Simulation summary

BaY<sub>2</sub>S<sub>2</sub> [I4/mmm]
functional: PBEsol
average DOS within approximately ±0.2 eV of the Fermi level: 0.837 states/eV per atom

NbV<sub>2</sub>Sn [Ama2]
functional: PBEsol
formation enthalpy: -0.12 eV/atom